When the reaction O-H* + Hf(NMe2)4 → O-Hf(NMe2)3* + HNMe2 (Hf(NMe2)4 = tetrakis(dimethylamido)hafnium) at a full inhibitor layer of (dimethylamino)trimethylsilane (bound by SiMe3(NMe2) + H* → SiC3H9* + C2H7N; 2.0 per nm²), less one molecule per cell, on β-Si3N4(0001) with 6.0 OH and 6.0 NH per nm² (1.50 nm² cell, gas at 10 Pa) is calculated with transition-state theory on ωB97M-V//r2SCAN+rVV10 (remark: not checked against measurements; from a constrained structure, not a true saddle; the slab has a lower form; with estimated vibrations), the Arrhenius activation energy of the reaction from the adsorbed state at 250 °C is 0.18 eV, the log10 of the forward rate constant from the adsorbed state (s⁻¹) at 250 °C is 11.4, the lg(k_rev/s⁻¹), T = 250 °C is 2.8 and the base-10 logarithm of the reactive sticking coefficient, 250 °C is 0.0.

When the reaction SiMe2(nBu)(NMe2) → C8H20NSi* + H* (by C-H scission; SiMe2(nBu)(NMe2) = butyl(dimethylamino)dimethylsilane) on clean (0001) facet of Ru (1.01 nm² supercell, gas pressure 10 Pa) is calculated with transition-state theory on r2SCAN+rVV10 (remark: this method missed its lab check on sticking probabilities; crowded by its periodic images), the Arrhenius activation energy of the reaction from the adsorbed state at 250 °C is 0.16 eV, the log10(ν / s⁻¹) of the reaction out of the adsorbed state at 250 °C is 12.2, the log10 of the forward rate constant from the adsorbed state (s⁻¹) at 250 °C is 10.6, the lg(k_rev/s⁻¹), T = 250 °C is 2.8 and the base-10 logarithm of the reactive sticking coefficient, 250 °C is 0.0.

When the reaction O-H* + BuCHCH2 → O-(BuCHCH2·H)* (BuCHCH2 = 1-hexene) on amorphous SiO2 with 4.1 OH per 100 Å² of surface (1.45 nm² supercell, gas pressure 10 Pa) is calculated with transition-state theory on r2SCAN+rVV10 (remark: this method missed its lab check on sticking probabilities; a higher saddle may lie on the way; an unconfirmed saddle; an upper limit; from a constrained structure, not a true saddle; one patch of a glass that a learned potential made; the slab has a lower form), the Arrhenius activation energy of the reaction from the adsorbed state at 250 °C is 1.44 eV, the log10(ν / s⁻¹) of the reaction out of the adsorbed state at 250 °C is 12.6, the log10 of the forward rate constant from the adsorbed state (s⁻¹) at 250 °C is -1.3, the lg(k_rev/s⁻¹), T = 250 °C is -3.4 and the base-10 logarithm of the per-site forward rate in s⁻¹ at 250 °C, assuming no reverse reaction is -7.6.

When the reaction Hf(OtBu)4 → C16H35HfO4* + H* (by C-H scission; Hf(OtBu)4 = tetrakis(tert-butoxo)hafnium) at a full inhibitor layer of aniline (bound by aniline → C6H6N* + ½ H2; 5.4 per nm²), less one molecule per cell, on bare Cu(111) (1.48 nm² cell, gas at 10 Pa) is calculated with transition-state theory on rev-vdW-DF2//r2SCAN+rVV10 (remark: not checked against measurements; with estimated vibrations), the Arrhenius activation energy of the reaction from the adsorbed state at 250 °C is 3.13 eV, the log10 of the forward rate constant from the adsorbed state (s⁻¹) at 250 °C is -18.5, the lg(k_rev/s⁻¹), T = 250 °C is 9.3 and the base-10 logarithm of the reactive sticking coefficient, 250 °C is -33.4.

When the reaction O-H* + Hf(MeCp)2Me2 → O-Hf(MeCp)2Me* + CH4 (Hf(MeCp)2Me2 = dimethylbis(methylcyclopentadienyl)hafnium) at a full inhibitor layer of (dimethylamino)trimethylsilane (bound by SiMe3(NMe2) + H* → SiC3H9* + C2H7N; 2.5 per nm²) on amorphous HfO2 with 6.7 OH per 100 Å² of surface (1.19 nm² supercell, gas pressure 10 Pa) is calculated with transition-state theory on ωB97M-V//r2SCAN+rVV10 (remark: not checked against measurements; a surface atom is drawn up, over an unknown barrier; an unconfirmed saddle; one patch of a glass that a learned potential made; with estimated vibrations), the Arrhenius activation energy of the reaction from the adsorbed state at 250 °C is 2.51 eV, the log10 of the forward rate constant from the adsorbed state (s⁻¹) at 250 °C is -12.8, the lg(k_rev/s⁻¹), T = 250 °C is -16.6 and the base-10 logarithm of the reactive sticking coefficient, 250 °C is -23.7.

When the reaction [C4H9O3P]H* + MoF6 → [C4H9O3P]MoF5* + HF at a full inhibitor layer of butylphosphonic acid (bound by BuPO3H2 + OH* → PC4H10O3* + H2O; 5.4 per nm²) on amorphous Al2O3 with 7.2 OH per nm² (1.11 nm² cell, gas at 10 Pa) is calculated with transition-state theory on rev-vdW-DF2//r2SCAN+rVV10 (remark: not checked against measurements; one patch of a glass that a learned potential made; the reference layer relaxed to a lower form; the slab has a lower form; with estimated vibrations), the Arrhenius activation energy of the reaction from the adsorbed state at 400 °C is 1.55 eV, the log10 of the forward rate constant from the adsorbed state (s⁻¹) at 400 °C is -0.5, the lg(k_rev/s⁻¹), T = 400 °C is 8.7 and the base-10 logarithm of the reactive sticking coefficient, 400 °C is -14.7.

When the reaction MoO2Cl2 → MoO2Cl2* (between the inhibitors) at a full inhibitor layer of acetylacetone (enol) (bound by Hacac → C5H7O2* + ½ H2; 3.4 per nm²), less one molecule per cell, on bare TiN(100) (1.78 nm² cell, gas at 10 Pa) is calculated with transition-state theory on rev-vdW-DF2//r2SCAN+rVV10 (remark: not checked against measurements; from a constrained structure, not a true saddle; the adsorbed precursor is ionized, so this holds only at about one per cell; the top may be a constrained point on the way into the layer; with estimated vibrations), the Arrhenius activation energy of the reaction from the adsorbed state at 400 °C is 0.29 eV and the log10 of the forward rate constant from the adsorbed state (s⁻¹) at 400 °C is 10.0.

We ran transition-state theory on rev-vdW-DF2//r2SCAN+rVV10 on the reaction [S]* + Mo(NMe2)4 → NMe2* + [S]Mo(NMe2)3* (Mo(NMe2)4 = tetrakis(dimethylamido)molybdenum) at a full inhibitor layer of butanethiol (bound by BuSH → C4H9* + S* + ½ H2; 2.7 per nm²) on clean (110) facet of W (1.48 nm² supercell, gas pressure 10 Pa) (remark: not checked against measurements; from a constrained structure, not a true saddle; the top may be a constrained point on the way into the layer; with estimated vibrations) and found that its Arrhenius activation energy of the reaction from the adsorbed state at 250 °C is 0.95 eV, its log10 of the forward rate constant from the adsorbed state (s⁻¹) at 250 °C is 2.9, its lg(k_rev/s⁻¹), T = 250 °C is 8.4 and its base-10 logarithm of the per-site forward rate in s⁻¹ at 250 °C, assuming no reverse reaction is -4.2.

We ran transition-state theory on optB88-vdW//r2SCAN+rVV10 on the reaction O-H* + Ti(NMe2)4 → O-Ti(NMe2)3* + HNMe2 (Ti(NMe2)4 = tetrakis(dimethylamido)titanium) at a full inhibitor layer of butanethiol (bound by BuSH + OH* → C4H9S* + H2O; 2.7 per nm²), less one molecule per cell, on amorphous TiO2 with 4.1 OH per nm² (1.46 nm² cell, gas at 10 Pa) (remark: not checked against measurements; one patch of a glass that a learned potential made; with estimated vibrations) and found that its Arrhenius activation energy of the reaction from the adsorbed state at 250 °C is 0.37 eV, its log10 of the forward rate constant from the adsorbed state (s⁻¹) at 250 °C is 9.5, its lg(k_rev/s⁻¹), T = 250 °C is 7.2 and its base-10 logarithm of the reactive sticking coefficient, 250 °C is 0.0.

When the reaction [C6H5N]H* + MoO2Cl2 → [C6H5N]MoO2Cl* + HCl at a full inhibitor layer of aniline (bound by aniline → C6H6N* + ½ H2; 2.6 per nm²) on clean (110) facet of Mo (1.54 nm² supercell, gas pressure 10 Pa) is calculated with transition-state theory on r2SCAN+rVV10 (remark: not checked against measurements; the adsorbed precursor is ionized, so this holds only at about one per cell; with estimated vibrations), the Arrhenius activation energy of the reaction from the adsorbed state at 400 °C is 1.57 eV, the log10(ν / s⁻¹) of the reaction out of the adsorbed state at 400 °C is 11.5 and the log10 of the forward rate constant from the adsorbed state (s⁻¹) at 400 °C is -0.3.

When the reaction Si-H* + butanal → Si-(butanal·H)* on Si(100)-(2×1):H with one H per dimer atom (1.18 nm² supercell, gas pressure 10 Pa) is calculated with transition-state theory on rev-vdW-DF2//r2SCAN+rVV10 (remark: this method missed its lab check on sticking probabilities), the Arrhenius activation energy of the reaction from the adsorbed state at 250 °C is 1.05 eV, the log10 of the forward rate constant from the adsorbed state (s⁻¹) at 250 °C is 1.5, the lg(k_rev/s⁻¹), T = 250 °C is -9.1 and the base-10 logarithm of the reactive sticking coefficient, 250 °C is -12.7.